| Compound | Symmetry | Theory | Intensity reflection coefficient at 450 nm [%] | Intensity reflection coefficient at 550 nm [%] | Intensity reflection coefficient at 633 nm [%] | Intensity reflection coefficient at 650 nm [%] |
|---|---|---|---|---|---|---|
| cubic Al3Si | Pm-3m, cubic | r2SCAN | 90 | 90 | 86 | 86 |
| tetragonal Y2Pd4AlSi3 | P-4m2, tetragonal | r2SCAN | 44 | 48 | 52 | 54 |
| Ni3Si | Pm-3m | r2SCAN | 62 | 69 | 69 | 70 |
| orthorhombic ScNi5P2 | Immm, orthorhombic | r2SCAN | 43 | 50 | 55 | 56 |
| tetragonal Ba2Pd3ZnSb4 | P-4m2, tetragonal | r2SCAN+rVV10 | 41 | 34 | 39 | 40 |
| Ag4Zn2Sn | I4/mmm | r2SCAN | 78 | 78 | 77 | 78 |
| monoclinic PdSn4As2 | C2/m, monoclinic | r2SCAN+rVV10 | 52 | 53 | 53 | 53 |
| cubic CoIrGaAl | F-43m, cubic | r2SCAN | 45 | 51 | 58 | 58 |
| monoclinic Hg4I | C2/m, monoclinic | r2SCAN+rVV10 | 47 | 41 | 40 | 39 |
| tetragonal Sc2RuAl4Ge2 | I4/mmm, tetragonal | r2SCAN | 45 | 46 | 45 | 46 |
| Zr2AuGa3 | Fmmm | r2SCAN | 52 | 51 | 51 | 51 |
| monoclinic Y3Cu4Al7 | C2/m, monoclinic | r2SCAN | 48 | 55 | 59 | 60 |